crystal; system; functional; remark; Q_Bader of C (ground state) [e]; Bader charge of C with the core hole (hole charge included) [e]; gain in QTAIM electron population of the adsorbate due to the core hole (exaggerates the charge transfer); spread of the C 1s initial-state shifts across like atoms (highest minus lowest) [eV]
(101) surface of α-cristobalite SiO2 with a single-silanol density of 4.9 nm⁻²; "C atom (in C6H19N3OTa; bonded to 3 H and N; one of 6 alike) of the adsorbed product of the step O-Ta(NMe2)4* + H2O → O-Ta(NMe2)3(OH)* + HNMe2 (earlier: Ta(NMe2)5 binds at O-H and loses NMe2 as HNMe2), coverage 0.61 per nm²"; r2SCAN on r2SCAN+rVV10 geometries; the product may have lower forms; 0.35; -0.75; 0.09; 0.50